Computed values

formula; space group; system; method; remark; result
antiparallel bilayer of GaSe-type AlS on H-MoTe2 sliding from AbA BaaB to AbA CbbC stacking; -; site order bottom to top, uppercase = anion, coherently strained layers; optB86b-vdW; "not checked against measurements; sensitive to the choice of valence shells"; "interlayer binding energy (in AbA BaaB stacking) 21.49 meV/Å²; sliding barrier (out of AbA BaaB stacking) 20.07 meV per unit cell; sliding barrier per area (out of AbA BaaB stacking) 1.849 meV/Å²; sliding barrier (out of AbA CbbC stacking) 6.41 meV per unit cell; peak interlayer shear stress (out of AbA BaaB stacking) 384 MPa"
aminated m-HfO₂(001) (3.8 bridging NH₂, 3.8 bridging OH per nm²) with adsorbed MoO₂Cl₂; -; coverage 0.95 × 10¹⁴ cm⁻², molecular state; r2SCAN+rVV10; the surface is metastable, as it has a lower form; "shortest bond from adsorbate Cl to surface Hf 2.72 Å; shortest bond from adsorbate Mo to surface O 1.98 Å; shortest hydrogen bond (N-H···O, from the surface's H to the acceptor) 2.16 Å; largest change in Mo-Cl bond length on adsorption 0.377 Å; largest change in Mo-O bond length on adsorption 0.032 Å"
MoP; P-6m2; free-standing 0.92 nm diameter [10-10] nanowire, 26 atoms per repeat, as Mo13P13, 300 K, current along the wire; PBEsol + non-self-consistent spin-orbit coupling on rescaled r2SCAN geometries; "not checked against measurements; functionals differ widely on its moments"; "ballistic conductance (Fermi level shifted by -0.2 eV) 3.47 G₀; ballistic conductance (Fermi level shifted by -0.1 eV) 2.72 G₀; ballistic conductance (Fermi level shifted by +0.1 eV) 3.62 G₀; ballistic conductance (Fermi level shifted by +0.2 eV) 4.10 G₀"
gas-phase reaction AlH2(acac) → AlH(acac) + H; -; acac: acetylacetonate; CCSD(T)//PBE0-D3(BJ); not checked against measurements; reaction enthalpy at 298 K 338.7 kJ/mol
alpha-aluminum(III) oxide; -; C_{O}-Si_{Al} associate, charge -1, atom: C with 1 Si at 1.72 Å and 3 Al at 1.86 to 1.93 Å, part of the defect; r2SCAN ΔSCF; such values missed their lab check; initial-state part of the C 1s shift (relative to C on Al's site at charge +1) -12.45 eV
aqueous oxidation of the Si-Si bond of Si(OSiH3)(SiH3)(OH)-SiH3 (a cluster model of silicon with oxygen) by peracetic acid; -; extra explicit H2O: 3, etchant: 1 mol/L, reaction type: multistep oxidation; ωB97M-V/SMD//B3LYP-D4; this method missed its lab check; "Gibbs energy of the reactant complex relative to the separated reactants (25 °C) 20.0 kJ/mol; Gibbs energy of the first transition state relative to the separated reactants (Si-O forms and 3 H transfers, 25 °C) 68.5 kJ/mol; Gibbs energy of the intermediate relative to the separated reactants (adduct, 25 °C) 46.9 kJ/mol; Gibbs energy of the second transition state relative to the separated reactants (Si-O forms, Si-Si breaks, O-O breaks and 2 H transfers, 25 °C) 81.4 kJ/mol; Gibbs energy of the product complex relative to the separated reactants (25 °C) -533.6 kJ/mol"
surface reaction CH₂CCH₂* + O* ⟶ CH₂CCH* + OH* on the Mo(111) slab; -; -; optB88-vdW//rev-vdW-DF2; the same calculation in rev-vdW-DF2 missed its lab check; activation barrier from the separately adsorbed reactants 1.07 eV
tetragonal lead(II) titanate; -; Alᵢ defect; DD-RSH-CAM; "a lower state may be missing; this method missed its lab check"; "transition level above valence band (+3/+2) 2.55 eV; transition level below conduction band (+3/+2) 1.33 eV"